Simulation summary

sinoite (Si2N2O) ((001)-plane biaxial strain: +0.5%) was studied in PBE+D3(BJ), where its electron effective mass m* equals 0.45 m0.